First-principles data

| Compound | System | Functional | Remark | Result |
|---|---|---|---|---|
| a Ga dangling bond (backed by three N) with added Cl near the interface of Al2O3 on Al0.25Ga0.75N(0001) | 0.8 Å into the Al0.25Ga0.75N from interface 1, the Ga face, (0001), of Al0.25Ga0.75N against Al2O3 | r2SCAN | one site in one model; one charge is only metastable; a lower structure may be missing; the passivant also bonds to other atoms; the same calculation in HSE06 missed its lab check | +2/0 trap level above the Al₀.₂₅Ga₀.₇₅N valence band edge -0.44 eV |
| N vacancy close to the Si₃N₄/Al₀.₂₅Ga₀.₇₅N interface for the two polar orientations of Al₀.₂₅Ga₀.₇₅N | 5.3 Å inside the a-Si₃N₄ layer, measured from interface 2 with the N-face (0001̄) of Al₀.₂₅Ga₀.₇₅N, site bonded to 3 Si atoms | HISS | one site in one model; includes a wider rearrangement of the stack; not converged with the cell's size; the same calculation in HSE06 missed its lab check | +3/+1 trap level above the Al₀.₂₅Ga₀.₇₅N valence band edge 2.37 eV |
| interstitial H near the interface of SiO2 on the polar faces of Al0.25Ga0.75N | 4.8 Å into the Al0.25Ga0.75N from interface 2, the N face, (000-1), of Al0.25Ga0.75N against SiO2, bonded to 1 N at charge +1, bonded to 2 Al + 1 Ga at charge -1 | HSE06 | one site in one model; this method missed its lab check | +1/-1 trap level above the Al₀.₂₅Ga₀.₇₅N valence band edge 2.95 eV; CTL (+1/-1) depth below the Al₀.₂₅Ga₀.₇₅N CBM 0.77 eV; E(+1/-1) − EV, with EV of amorphous SiO₂ 3.90 eV; E_CBM(a-SiO₂) − ε(+1/-1) 3.58 eV |